Task: estimate the RPBE//rev-vdW-DF2 result for the reaction RuCl2* → RuCl* + Cl* on Ru(0001) (remark: this method puts whole depositions too far uphill).
Answer: reaction energy (each species adsorbed separately) -0.48 eV

Q: What does rev-vdW-DF2 on r2SCAN+rVV10 geometries give for the reaction Hf-O + NH3 → Hf-NH2 + H-O of one molecule with one Hf-O bond in HfO₂ in non-crystalline form (lowest of all such bonds tested) (remark: the same calculation in r2SCAN+rVV10 missed its lab check on reaction energies; a learned potential made the glass; the search is unsure in glasses with a metal; the attacked bond doesn't fully break)?
A: The reaction energy (from the free gas and the empty glass, negative if favourable) is -0.18 eV.

Task: estimate the r2SCAN+rVV10 result for the reaction Si-O + HBr → Si-Br + H-O of one molecule with one Si-O bond in P-doped amorphous SiO2 (PSG) with eight Si atoms for every P atom (simulation cell Si₃₂P₄O₇₄) (single typical site: bond length 1.61 Å, Si under attack with 4 O neighbors, departing O with 2 Si neighbors and a bond angle of 158°) (remark: this method missed its lab check on reaction energies; the glass is a bond-switching model).
Answer: reaction energy (from the free gas and the empty glass, negative if favourable) 0.66 eV

Q: What does RPBE//rev-vdW-DF2 give for the reaction Ti(CH3CH(CH3)O)4(NH3)* → Ti(CH3CH(CH3)O)4* + NH3* on N/Ti-terminated TiN(100) (remark: this method puts whole depositions too far uphill)?
A: The reaction energy (each species adsorbed separately) is -0.58 eV.

Task: estimate the optB88-vdW//rev-vdW-DF2 result for the elementary step Al(CH₃CH(CH₂)CH₃)3F* + TaF₄* → Al(CH₃CH(CH₂)CH₃)2F* + Ta(CH₃CH(CH₂)CH₃)F₄* on the Al termination of Al₃Ta(110) (remark: this method puts whole depositions too far uphill).
Answer: reaction energy (each species adsorbed separately) -0.06 eV

Task: estimate the RPBE//r2SCAN+rVV10 result for the etch step *WOF2 + *F → WOF3(g) (the W is an adatom, and takes F from the terrace) on W(110) with 3.5×10¹⁴ F/cm² on its terrace (surface unit cell of 1.13 nm²) (remark: not checked against measurements; the open-shell product is less sure).
Answer: reaction energy (to the separated products) 2.95 eV, desorption energy of the gaseous product 3.12 eV and desorption energy of the gaseous product (from its lowest adsorbed form found) 3.35 eV

Task: estimate the optB88-vdW//rev-vdW-DF2 result for CCNH₂(ads) → CNH₂(ads) + C(ads) on Co(0001) (remark: not checked against measurements).
Answer: reaction energy (each species adsorbed separately) 0.13 eV

Q: What does RPBE//rev-vdW-DF2 give for the surface reaction CHCHC_ads → CHC_ads + CH_ads over Mo(110) (remark: not checked against measurements)?
A: The reaction energy (each species adsorbed separately) is -0.94 eV.

Task: estimate the RPBE//rev-vdW-DF2 result for the surface reaction Al(CH₃)₃Cl_ads → Al(CH₃)₂Cl_ads + CH₃_ads at the Al/Ni-terminated (110) surface of NiAl (remark: this method puts whole depositions too far uphill).
Answer: reaction energy (each species adsorbed separately) -0.22 eV

Task: estimate the optB88-vdW//rev-vdW-DF2 result for *CHCHCHCHCHO + *O → *CHCHCHCHCO + *OH on Rh(111) (remark: not checked against measurements).
Answer: reaction energy (each species adsorbed separately) -0.10 eV

Task: estimate the rev-vdW-DF2 result for the reaction CHC* → C2* + H* on Ni(111) (remark: not checked against measurements).
Answer: reaction energy (each species adsorbed separately) 0.51 eV

Q: What does r2SCAN on r2SCAN+rVV10 geometries give for the reaction Si-CH3 + H2 → Si-H + CH4 of one molecule with one Si-CH3 bond in organosilicate glass (SiCOH) with one methyl group to each Si (modelled as Si22C22O33H66) (at one 1.85 Å bond picked as typical, with the attacked Si bonded to 3 O and 1 C, and the leaving C to 3 H and 1 Si at angles of 110°, 111° and 112° to the bond) (remark: the same calculation in r2SCAN+rVV10 missed its lab check on reaction energies; the glass is a bond-switching model)?
A: The reaction energy (from the free gas and the empty glass, with the by-product removed to the gas, negative if favourable) is -0.22 eV.

Q: What does optB88-vdW//r2SCAN+rVV10 give for the reaction [C4H4N]* + HfCp(NMe2)3 → NMe2* + [C4H4N]Hf(C5H5)(NMe2)2* (HfCp(NMe2)3 = (cyclopentadienyl)tris(dimethylamido)hafnium) at a full inhibitor layer of pyrrole (bound by pyrrole → C4H4N* + ½ H2; 4.0 per nm²), less one molecule per cell, on clean copper (111) surface (1.48 nm² surface unit cell) (remark: not checked against measurements; a product has no bond to the surface, and might desorb)?
A: The reaction energy (from the separated reactants to the adsorbed products) is -1.25 eV.

Task: estimate the r2SCAN+rVV10//rev-vdW-DF2 result for the reaction SiBrCl3* → SiCl3* + Br* on Si-terminated C49-TiSi2(021) (axes a < c < b) (remark: not checked against measurements).
Answer: reaction energy (each species adsorbed separately) -1.44 eV

Task: estimate the RPBE//rev-vdW-DF2 result for the reaction CH2* → CH* + H* on Si-terminated IrSi(011) (axes b < a < c) (remark: not checked against measurements).
Answer: reaction energy (each species adsorbed separately) 0.85 eV

Q: What does r2SCAN+rVV10//rev-vdW-DF2 give for the surface reaction CHNC_ads → CH_ads + CN_ads at the Co/Si-terminated (100) surface of CoSi (remark: not checked against measurements; the slab's lower magnetic state isn't used)?
A: The reaction energy (each species adsorbed separately) is -0.34 eV.

Task: estimate the RPBE//r2SCAN+rVV10 result for the etch step (*Si)2(*SiF)GeF + F(g) → (*Si)2GeF2 + *SiF• (F• breaking the Ge-Si dimer bond, from the Ge side; Ge in place of the reacting Si atom) on Si(100) 2×1 with both atoms of every dimer bearing one F (surface unit cell of 1.18 nm²) (remark: not checked against measurements).
Answer: reaction energy (from the separated reactants to the product) -2.80 eV

Q: What does RPBE//rev-vdW-DF2 give for the surface reaction SiI₂CH₂CHCH₂_ads → CH₂CHCH₂_ads + SiI₂_ads at the Ni/Si-terminated (111) surface of NiSi (remark: not checked against measurements; the surface itself rearranges; a bond is so stretched that an adsorbate may be little more than its pieces)?
A: The reaction energy (each species adsorbed separately) is -0.46 eV.

Q: What does r2SCAN+rVV10//rev-vdW-DF2 give for the reaction TiBr* + H* → Ti* + HBr* on Al-terminated γ-TiAl(110) (remark: this method puts whole depositions too far uphill; the energy of spin polarization is rev-vdW-DF2's; the slab's lower magnetic state isn't used)?
A: The reaction energy (each species adsorbed separately) is 2.80 eV.

Q: What does rev-vdW-DF2 give for the reaction Mo(C6H6)* → Mo(cyclo[CCHCHCHCHCH])* + H* on Si-terminated hexagonal MoSi2(10-11) (remark: this method puts whole depositions too far uphill)?
A: The reaction energy (each species adsorbed separately) is 0.30 eV.

Q: What does RPBE//rev-vdW-DF2 give for PFO(a) → PO(a) + F(a) on the Ir(111) facet (remark: not checked against measurements)?
A: The reaction energy (each species adsorbed separately) is 0.50 eV.

Task: estimate the rev-vdW-DF2//r2SCAN+rVV10 result for the etch step *PtF4 + *F → PtF5(g) (the Pt is an adatom, and takes F from the terrace) on Pt(111) with 8.4 F per nm² on its terrace (1.07 nm² cell) (remark: not checked against measurements; its electronic state is in doubt).
Answer: reaction energy (to the adsorbed products, before desorption) 0.18 eV and reaction energy (to the adsorbed product in its lowest form found) 0.12 eV

Task: estimate the HSE06-D3(BJ)//r2SCAN+rVV10 result for the etch step (*Ge)2SiCl2 + HCl(g) → (*Ge)SiCl3 + *GeH (HCl breaking the Si-Ge back bond; once the site has reacted with 1 HCl) on dimerized Si₀.₅Ge₀.₅(100)-(2×1) with all dimer atoms singly capped by chlorine (1.22 nm² slab cell, reaction at the Si with starting bonds of 2.05 and 2.07 Å to Cl and 2.40 and 2.41 Å to Ge, of which the 2.41 Å one is cleaved) (remark: not checked against measurements; includes the strain of a crowded layer; one random arrangement of the alloy; other bonds change too).
Answer: reaction energy (from the separated reactants to the product) 0.64 eV

Task: estimate the rev-vdW-DF2 result for the reaction Ir(C2H4)2(Cp)* + H* → Ir(C2H4)2* + CpH* on Al/Ir-terminated IrAl(110) (remark: this method puts whole depositions too far uphill).
Answer: reaction energy (each species adsorbed separately) -2.15 eV